Crystal  Space group  Case  Method  Result
Cu2AuNiPt2Fe2  P-4m2  1 + 1 superlattice  DFT-PBEsol  atomic volume 13.0 A^3/atom
PtCo3Fe3Mn  Pmm2  1 + 1 superlattice  MGGAC  density of electronic states g(E) within roughly 0.4 eV on either side of the Fermi level 0.548 states/eV per atom; spin polarization P close to the Fermi level -49.04 %; largest on-site spin moment 3.342 μ_B
ordered HfTiTe1.5Se1.5  Pm  1 + 1 superlattice  SevenNet-l3i5 (machine-learned potential)  E_form -0.99 eV atom⁻¹
WB4  Immm  -  r2SCAN+rVV10  density of electronic states g(E) within roughly 0.4 eV on either side of the Fermi level 0.087 states/eV per atom